{"compound": "Re4PrSi2", "space_group": "No. 65", "system": "wavelength: 633, thickness: 10", "method": "PBEsol", "least plasma energy over polarisations [eV]": 2.32, "ratio of the second-greatest to the greatest of the three principal plasma energies": 0.96, "reflectance at 633 nm [%]": 43, "plasmonic quality −ε1/ε2 at 633 nm": 0.00, "lightness L*": 72, "redness a*": 1}
{"compound": "T2-phase Ta5GeB2", "system": "wavelength: 633, thickness: 10", "method": "r2SCAN", "least plasma energy over polarisations [eV]": 3.50, "ratio of the second-greatest to the greatest of the three principal plasma energies": 1, "reflectance at 633 nm [%]": 52, "plasmonic quality −ε1/ε2 at 633 nm": 0.00, "lightness L*": 76, "redness a*": 1}
{"compound": "HfScN2", "space_group": "No. 141", "method": "r2SCAN", "least plasma energy over polarisations [eV]": 6.49, "ratio of the second-greatest to the greatest of the three principal plasma energies": 1, "share of sunlight that a flat surface absorbs [%]": 24, "transmittance of daylight through a film 10 nm thick [%]": 90, "plasmonic quality −ε1/ε2 at 633 nm": 6.90, "reflectance at 633 nm [%]": 90}
{"compound": "VO2(M1)", "space_group": "P21/c", "method": "r2SCAN", "least plasma energy over polarisations [eV]": 1.65, "ratio of the second-greatest to the greatest of the three principal plasma energies": 0.94, "share of sunlight that a flat surface absorbs [%]": 63, "transmittance of daylight through a film 10 nm thick [%]": 84, "plasmonic quality −ε1/ε2 at 633 nm": 0.00, "reflectance at 633 nm [%]": 7}
{"compound": "RhSrP", "space_group": "No. 198", "system": "wavelength: 633, thickness: 10", "method": "r2SCAN", "least plasma energy over polarisations [eV]": 2.42, "ratio of the second-greatest to the greatest of the three principal plasma energies": 1, "reflectance at 633 nm [%]": 48, "plasmonic quality −ε1/ε2 at 633 nm": 0.00, "lightness L*": 75, "redness a*": -3}
{"compound": "Bi12SbO20", "space_group": "I23", "method": "r2SCAN", "least plasma energy over polarisations [eV]": 1.50, "ratio of the second-greatest to the greatest of the three principal plasma energies": 1, "share of sunlight that a flat surface absorbs [%]": 83, "transmittance of daylight through a film 10 nm thick [%]": 91, "plasmonic quality −ε1/ε2 at 633 nm": 0.00, "reflectance at 633 nm [%]": 14}
{"compound": "BaBiO3", "space_group": "Pm-3m", "method": "r2SCAN", "least plasma energy over polarisations [eV]": 4.06, "ratio of the second-greatest to the greatest of the three principal plasma energies": 1, "share of sunlight that a flat surface absorbs [%]": 51, "transmittance of daylight through a film 10 nm thick [%]": 96, "plasmonic quality −ε1/ε2 at 633 nm": 0.00, "reflectance at 633 nm [%]": 0.00}
{"compound": "NbHfN", "space_group": "No. 129", "system": "wavelength: 555, thickness: 200", "method": "PBEsol", "least plasma energy over polarisations [eV]": 3.97, "ratio of the second-greatest to the greatest of the three principal plasma energies": 1, "reflectance at 555 nm [%]": 57, "plasmonic quality −ε1/ε2 at 555 nm": 0.44, "lightness L*": 79.7, "redness a*": 1}
{"compound": "SmKB12", "space_group": "No. 225", "system": "wavelength: 633, thickness: 10", "method": "PBEsol", "least plasma energy over polarisations [eV]": 2.22, "ratio of the second-greatest to the greatest of the three principal plasma energies": 1, "width of the clear window above the lowest plasmon [eV]": 0.99, "reflectance at 633 nm [%]": 34, "plasmonic quality −ε1/ε2 at 633 nm": 0.00, "lightness L*": 65}
{"compound": "Zn9Cu7", "space_group": "No. 221", "system": "wavelength: 633, thickness: 10", "method": "r2SCAN", "least plasma energy over polarisations [eV]": 9.43, "ratio of the second-greatest to the greatest of the three principal plasma energies": 1, "width of the clear window above the lowest plasmon [eV]": 0.00, "reflectance at 633 nm [%]": 95, "plasmonic quality −ε1/ε2 at 633 nm": 10.30, "lightness L*": 88}
{"compound": "Al5ZnO8", "space_group": "No. 216", "method": "r2SCAN", "least plasma energy over polarisations [eV]": 3.05, "ratio of the second-greatest to the greatest of the three principal plasma energies": 1, "share of sunlight that a flat surface absorbs [%]": 61, "transmittance of daylight through a film 10 nm thick [%]": 96, "plasmonic quality −ε1/ε2 at 633 nm": 0.00, "reflectance at 633 nm [%]": 3}
{"compound": "Ga3CuTi5", "space_group": "No. 193", "system": "wavelength: 555, thickness: 200", "method": "PBEsol", "least plasma energy over polarisations [eV]": 2.03, "ratio of the second-greatest to the greatest of the three principal plasma energies": 0.50, "reflectance at 555 nm [%]": 47, "plasmonic quality −ε1/ε2 at 555 nm": 0.00, "lightness L*": 74, "redness a*": 1}
{"compound": "TaS", "space_group": "P-6m2", "method": "r2SCAN", "least plasma energy over polarisations [eV]": 6.27, "ratio of the second-greatest to the greatest of the three principal plasma energies": 0.78, "share of sunlight that a flat surface absorbs [%]": 39, "transmittance of daylight through a film 10 nm thick [%]": 52, "plasmonic quality −ε1/ε2 at 633 nm": 0.24, "reflectance at 633 nm [%]": 40}
{"compound": "HgCs2SbBr6", "space_group": "No. 225", "system": "wavelength: 633, thickness: 10", "method": "r²SCAN+rVV10", "least plasma energy over polarisations [eV]": 2.61, "ratio of the second-greatest to the greatest of the three principal plasma energies": 1, "width of the clear window above the lowest plasmon [eV]": 0.11, "reflectance at 633 nm [%]": 20, "plasmonic quality −ε1/ε2 at 633 nm": 0.00, "lightness L*": 57}
{"compound": "BiNbTi2", "space_group": "No. 131", "system": "wavelength: 633, thickness: 10", "method": "PBEsol", "least plasma energy over polarisations [eV]": 3.45, "ratio of the second-greatest to the greatest of the three principal plasma energies": 1, "reflectance at 633 nm [%]": 56, "plasmonic quality −ε1/ε2 at 633 nm": 0.08, "lightness L*": 78, "redness a*": 3}
{"compound": "Nd2IrAg", "space_group": "P21/m", "system": "wavelength: 350, thickness: 10", "method": "PBEsol", "least plasma energy over polarisations [eV]": 3.43, "ratio of the second-greatest to the greatest of the three principal plasma energies": 0.94, "reflectance at 350 nm [%]": 51, "plasmonic quality −ε1/ε2 at 350 nm": 0.245, "lightness L*": 77, "redness a*": -1}
{"compound": "Cs6SiS4", "space_group": "No. 186", "system": "wavelength: 633, thickness: 10", "method": "PBEsol", "least plasma energy over polarisations [eV]": 1.12, "ratio of the second-greatest to the greatest of the three principal plasma energies": 1, "reflectance at 633 nm [%]": 9, "plasmonic quality −ε1/ε2 at 633 nm": 0.00, "lightness L*": 33, "redness a*": 4}
{"compound": "TiZrC", "space_group": "No. 74", "system": "wavelength: 633, thickness: 10", "method": "PBEsol", "least plasma energy over polarisations [eV]": 1.95, "ratio of the second-greatest to the greatest of the three principal plasma energies": 0.91, "reflectance at 633 nm [%]": 52, "plasmonic quality −ε1/ε2 at 633 nm": 0.17, "lightness L*": 71, "redness a*": 7}
{"compound": "Al2ScGe2", "space_group": "No. 164", "system": "wavelength: 633, thickness: 10", "method": "r2SCAN", "least plasma energy over polarisations [eV]": 1.50, "ratio of the second-greatest to the greatest of the three principal plasma energies": 1, "reflectance at 633 nm [%]": 50, "plasmonic quality −ε1/ε2 at 633 nm": 0.00, "lightness L*": 75, "redness a*": 2}
{"compound": "Ho2SBr2", "space_group": "No. 166", "method": "r2SCAN", "least plasma energy over polarisations [eV]": 0.23, "ratio of the second-greatest to the greatest of the three principal plasma energies": 1, "share of sunlight that a flat surface absorbs [%]": 48, "transmittance of daylight through a film 10 nm thick [%]": 75, "plasmonic quality −ε1/ε2 at 633 nm": 0.00, "reflectance at 633 nm [%]": 54}
{"compound": "Ni7B3", "space_group": "No. 186", "system": "wavelength: 633, thickness: 10", "method": "r2SCAN", "least plasma energy over polarisations [eV]": 2.35, "ratio of the second-greatest to the greatest of the three principal plasma energies": 0.56, "reflectance at 633 nm [%]": 56, "plasmonic quality −ε1/ε2 at 633 nm": 0.21, "lightness L*": 78, "redness a*": 2}
{"compound": "Ga2La", "space_group": "No. 191", "system": "wavelength: 555, thickness: 200", "method": "PBEsol", "least plasma energy over polarisations [eV]": 3.33, "ratio of the second-greatest to the greatest of the three principal plasma energies": 1, "reflectance at 555 nm [%]": 45, "plasmonic quality −ε1/ε2 at 555 nm": 0.00, "lightness L*": 73.9, "redness a*": 1}
{"compound": "Sc4ZrN4", "space_group": "I4/m", "system": "wavelength: 555, thickness: 200", "method": "PBEsol", "least plasma energy over polarisations [eV]": 2.71, "ratio of the second-greatest to the greatest of the three principal plasma energies": 1, "reflectance at 555 nm [%]": 22, "plasmonic quality −ε1/ε2 at 555 nm": 0.00, "lightness L*": 58, "redness a*": 20}
{"compound": "La4As3S", "space_group": "No. 65", "method": "r²SCAN+rVV10", "least plasma energy over polarisations [eV]": 3.33, "ratio of the second-greatest to the greatest of the three principal plasma energies": 1, "share of sunlight that a flat surface absorbs [%]": 67, "transmittance of daylight through a film 10 nm thick [%]": 49, "plasmonic quality −ε1/ε2 at 1550 nm": 3.21, "reflectance at 1550 nm [%]": 83}
{"compound": "Cu3CoY4", "space_group": "No. 6", "system": "wavelength: 555, thickness: 200", "method": "r2SCAN", "least plasma energy over polarisations [eV]": 1.88, "ratio of the second-greatest to the greatest of the three principal plasma energies": 0.82, "reflectance at 555 nm [%]": 57, "plasmonic quality −ε1/ε2 at 555 nm": 0.42, "lightness L*": 80.1, "redness a*": 0.00}
{"compound": "AlNb4C2", "space_group": "No. 194", "system": "wavelength: 633, thickness: 10", "method": "r2SCAN", "least plasma energy over polarisations [eV]": 1.30, "ratio of the second-greatest to the greatest of the three principal plasma energies": 1, "reflectance at 633 nm [%]": 54, "plasmonic quality −ε1/ε2 at 633 nm": 0.00, "lightness L*": 77, "redness a*": -1}
{"compound": "Sc4CP2", "space_group": "Pbam", "system": "wavelength: 633, thickness: 10", "method": "PBEsol", "least plasma energy over polarisations [eV]": 1.89, "ratio of the second-greatest to the greatest of the three principal plasma energies": 0.72, "reflectance at 633 nm [%]": 38, "plasmonic quality −ε1/ε2 at 633 nm": 0.00, "lightness L*": 68, "redness a*": 0.00}
{"compound": "Heusler AlNi2Sc", "system": "wavelength: 633, thickness: 10", "method": "PBEsol", "least plasma energy over polarisations [eV]": 5.37, "ratio of the second-greatest to the greatest of the three principal plasma energies": 1, "reflectance at 633 nm [%]": 41, "plasmonic quality −ε1/ε2 at 633 nm": 0.00, "lightness L*": 71, "redness a*": -1}
{"compound": "ZnIn5O8", "space_group": "F-43m", "method": "r2SCAN", "least plasma energy over polarisations [eV]": 3.04, "ratio of the second-greatest to the greatest of the three principal plasma energies": 1, "share of sunlight that a flat surface absorbs [%]": 69, "transmittance of daylight through a film 10 nm thick [%]": 97, "plasmonic quality −ε1/ε2 at 633 nm": 0.00, "reflectance at 633 nm [%]": 1}
{"compound": "Ti3SiN2", "space_group": "No. 194", "system": "wavelength: 633, thickness: 10", "method": "PBEsol", "least plasma energy over polarisations [eV]": 2.99, "ratio of the second-greatest to the greatest of the three principal plasma energies": 1, "reflectance at 633 nm [%]": 68, "plasmonic quality −ε1/ε2 at 633 nm": 0.59, "lightness L*": 83, "redness a*": 2}
{"compound": "Bi5S7", "space_group": "No. 12", "method": "r²SCAN+rVV10", "least plasma energy over polarisations [eV]": 1.21, "ratio of the second-greatest to the greatest of the three principal plasma energies": 0.78, "share of sunlight that a flat surface absorbs [%]": 60, "transmittance of daylight through a film 10 nm thick [%]": 32, "plasmonic quality −ε1/ε2 at 633 nm": 0.00, "reflectance at 633 nm [%]": 38}
{"compound": "Lu2AsTe", "space_group": "R-3m", "system": "wavelength: 633, thickness: 10", "method": "r2SCAN", "least plasma energy over polarisations [eV]": 3.14, "ratio of the second-greatest to the greatest of the three principal plasma energies": 1, "reflectance at 633 nm [%]": 24, "plasmonic quality −ε1/ε2 at 633 nm": 0.00, "lightness L*": 59, "redness a*": -3}